{"compound": "CaAg2SiS4", "space_group": "Pmn21, orthorhombic", "system": "biaxially strained by +1.5% in the (001) plane", "method": "SevenNet-0 (machine-learned potential)", "energy relative to the unstrained structure [meV atom⁻¹]": 1.736, "average in-plane stress (σxx + σyy)/2 (tensile > 0) [GPa]": 0.786}
{"compound": "CdO", "space_group": "Fm-3m, cubic", "system": "biaxially strained by +2% in the (001) plane", "method": "HSE06", "energy relative to the unstrained structure [meV atom⁻¹]": 5.822, "average in-plane stress (σxx + σyy)/2 (tensile > 0) [GPa]": 3.394}
{"compound": "purple plague (AuAl2)", "space_group": "Fm-3m", "system": "+1.5% shear strain between [001] and [110]", "method": "MACE-MPA-0 (machine-learned potential)", "energy relative to the unstrained structure [meV atom⁻¹]": 0.758, "shear stress σs [GPa]": 0.872}
{"compound": "Ga2Co5Fe", "space_group": "I4/mmm, tetragonal", "system": "ε = +2% along [100], all other strain components zero", "method": "PBEsol", "remark": "doubtful", "energy relative to the unstrained structure [meV atom⁻¹]": 4.284}
{"compound": "WCl6", "space_group": "R-3", "system": "+6.75% shear strain between [1-100] and [11-20]", "method": "MACE-MPA-0+D3(BJ) (machine-learned potential)", "energy relative to the unstrained structure [meV atom⁻¹]": 3.408, "shear stress σs [GPa]": 0.550}
{"compound": "MoW2Ta3", "space_group": "Cmmm, orthorhombic", "system": "biaxially strained by -0.5% in the (100) plane", "method": "EAM (force field)", "energy relative to the unstrained structure [meV atom⁻¹]": 1.070, "average in-plane stress (σxx + σyy)/2 (tensile > 0) [GPa]": -2.051}
{"compound": "NbZnLaBaO6", "space_group": "P1, triclinic", "system": "ε = -3% along [001], all other strain components zero", "method": "MACE-MPA-0 (machine-learned potential)", "energy relative to the unstrained structure [meV atom⁻¹]": 9.143, "uniaxial stress σ (positive in tension) [GPa]": -7.348}
{"compound": "Sn4V", "space_group": "I-42m, tetragonal", "system": "+2% [100] uniaxial strain", "method": "PET-OMat-S (machine-learned potential)", "energy relative to the unstrained structure [meV atom⁻¹]": -2.138, "uniaxial stress σ (positive in tension) [GPa]": -0.087}
{"compound": "half-Heusler BiNiY", "system": "biaxially strained by -2% in the (001) plane", "method": "PBEsol", "energy relative to the unstrained structure [meV atom⁻¹]": 12.19, "average in-plane stress (σxx + σyy)/2 (tensile > 0) [GPa]": -4.572}
{"compound": "WCo2Si3", "space_group": "P-4m2, tetragonal", "system": "biaxially strained by +1.6% in the (001) plane", "method": "r²SCAN", "energy relative to the unstrained structure [meV atom⁻¹]": 8.022, "average in-plane stress (σxx + σyy)/2 (tensile > 0) [GPa]": 5.942}
{"compound": "B2 AlIr", "space_group": "Pm-3m, cubic", "system": "biaxially strained by +0.75% in the (111) plane", "method": "optB88-vdW", "energy relative to the unstrained structure [meV atom⁻¹]": 1.993, "average in-plane stress (σxx + σyy)/2 (tensile > 0) [GPa]": 2.781}
{"compound": "PdCo5", "space_group": "P4/mmm, tetragonal", "system": "biaxially strained by -1.5% in the (110) plane", "method": "EAM (force field)", "energy relative to the unstrained structure [meV atom⁻¹]": 3.113, "average in-plane stress (σxx + σyy)/2 (tensile > 0) [GPa]": -2.937}
{"compound": "ZrAu2Al", "space_group": "P63/mmc", "system": "-0.8% biaxial strain in the (0001) plane", "method": "MACE-MPA-0 (machine-learned potential)", "energy relative to the unstrained structure [meV atom⁻¹]": 2.051, "average in-plane stress (σxx + σyy)/2 (tensile > 0) [GPa]": -2.216}
{"compound": "demicheleite-(Br) (BiSBr)", "space_group": "Pnma, orthorhombic", "system": "ε_biax = +3.6% in the (010) plane, all other strains zero", "method": "PET-MAD-S 1.6+D3(BJ) (machine-learned potential)", "energy relative to the unstrained structure [meV atom⁻¹]": 8.835, "average in-plane stress (σxx + σyy)/2 (tensile > 0) [GPa]": 1.222}
{"compound": "Al5Ag4Ni", "space_group": "P3m1, trigonal", "system": "ε_biax = -3% in the (0001) plane, all other strains zero", "method": "EAM (force field)", "remark": "doubtful: it relaxed to a cell whose proportions differ from the given one's by over 8%", "energy relative to the unstrained structure [meV atom⁻¹]": 24.88, "average in-plane stress (σxx + σyy)/2 (tensile > 0) [GPa]": -8.700}
{"compound": "L21 AlCo2Mn", "system": "biaxially strained by +1.5% in the (001) plane", "method": "PET-OMat-S (machine-learned potential)", "energy relative to the unstrained structure [meV atom⁻¹]": 4.675, "average in-plane stress (σxx + σyy)/2 (tensile > 0) [GPa]": 4.271}
{"compound": "TiZr2CN2", "space_group": "P3m1, trigonal", "system": "applied [0001]–[1-100] shear of +1.2%", "method": "PET-OMAD-S (machine-learned potential)", "energy relative to the unstrained structure [meV atom⁻¹]": 0.953, "shear stress σs [GPa]": 2.213}
{"compound": "GaIn3TeSe2S", "space_group": "P2/m, monoclinic", "system": "applied [100]–[010] shear of +1.5%", "method": "rev-vdW-DF2", "energy relative to the unstrained structure [meV atom⁻¹]": 0.441, "shear stress σs [GPa]": 0.322}
{"compound": "AuCoBa2N", "space_group": "P4/mmm, tetragonal", "system": "ε_biax = +1% in the (001) plane, all other strains zero", "method": "PET-OMat-S (machine-learned potential)", "energy relative to the unstrained structure [meV atom⁻¹]": 1.985, "average in-plane stress (σxx + σyy)/2 (tensile > 0) [GPa]": 1.280}
{"compound": "Bi2Sb4SeTe8", "space_group": "Cm, monoclinic", "system": "biaxially strained by +2.4% in the (001) plane", "method": "rev-vdW-DF2", "energy relative to the unstrained structure [meV atom⁻¹]": 7.099, "average in-plane stress (σxx + σyy)/2 (tensile > 0) [GPa]": 1.399}
{"compound": "InAlGa4N6", "space_group": "R3, rhombohedral", "system": "ε_biax = +2% in the (11-20) plane, all other strains zero", "method": "r²SCAN", "energy relative to the unstrained structure [meV atom⁻¹]": 12.30, "average in-plane stress (σxx + σyy)/2 (tensile > 0) [GPa]": 8.203}
{"compound": "ReMoVSe5Te", "space_group": "Cm", "system": "+3.6% shear strain between [010] and [100]", "method": "rev-vdW-DF2", "energy relative to the unstrained structure [meV atom⁻¹]": 2.274, "shear stress σs [GPa]": 0.953}
{"compound": "TaCsAs2O8", "space_group": "C2/m, monoclinic", "system": "biaxially strained by -1% in the (010) plane", "method": "r²SCAN", "energy relative to the unstrained structure [meV atom⁻¹]": 0.768, "average in-plane stress (σxx + σyy)/2 (tensile > 0) [GPa]": -0.446}
{"compound": "hexagonal-diamond Ge", "space_group": "P63/mmc", "system": "+4.5% biaxial strain in the (11-20) plane", "method": "Tersoff (force field)", "energy relative to the unstrained structure [meV atom⁻¹]": 45.10, "average in-plane stress (σxx + σyy)/2 (tensile > 0) [GPa]": 6.534}
{"compound": "MgNa4Si2Se6", "space_group": "C2, monoclinic", "system": "-2% [100] uniaxial strain", "method": "r²SCAN", "energy relative to the unstrained structure [meV atom⁻¹]": 1.958, "uniaxial stress σ (positive in tension) [GPa]": -1.246}
{"compound": "AgLiC2", "space_group": "P-6m2, hexagonal", "system": "ε_biax = +3% in the (0001) plane, all other strains zero", "method": "MACE-MPA-0 (machine-learned potential)", "energy relative to the unstrained structure [meV atom⁻¹]": 11.20, "average in-plane stress (σxx + σyy)/2 (tensile > 0) [GPa]": 3.075}
{"compound": "SrB6", "space_group": "Pm-3m, cubic", "system": "ε = -2.25% along [110], all other strain components zero", "method": "PBEsol", "energy relative to the unstrained structure [meV atom⁻¹]": 5.034, "uniaxial stress σ (positive in tension) [GPa]": -6.959}
{"compound": "InSc6YN8", "space_group": "C2/m, monoclinic", "system": "ε_biax = +3% in the (001) plane, all other strains zero", "method": "PBEsol", "remark": "doubtful: two programs disagree under PBEsol", "energy relative to the unstrained structure [meV atom⁻¹]": 28.92}
{"compound": "RhCo4RuMoTa", "space_group": "Amm2, orthorhombic", "system": "-3% [100] uniaxial strain", "method": "MACE-MPA-0 (machine-learned potential)", "energy relative to the unstrained structure [meV atom⁻¹]": 13.36, "uniaxial stress σ (positive in tension) [GPa]": -11.17}
{"compound": "Ag3Co3W2", "space_group": "Amm2, orthorhombic", "system": "applied [100]–[001] shear of +0.75%", "method": "PET-OMat-S (machine-learned potential)", "energy relative to the unstrained structure [meV atom⁻¹]": 0.125, "shear stress σs [GPa]": 0.345}
{"compound": "CdPb4S4Te", "space_group": "I4/m, tetragonal", "system": "-0.5% [100] uniaxial strain", "method": "MACE-MPA-0 (machine-learned potential)", "energy relative to the unstrained structure [meV atom⁻¹]": -0.108, "uniaxial stress σ (positive in tension) [GPa]": -0.263}
{"compound": "AlGa3As3Sb", "space_group": "R3m, rhombohedral", "system": "biaxially strained by +1.2% in the (0001) plane", "method": "r²SCAN", "energy relative to the unstrained structure [meV atom⁻¹]": 3.169, "average in-plane stress (σxx + σyy)/2 (tensile > 0) [GPa]": 1.779}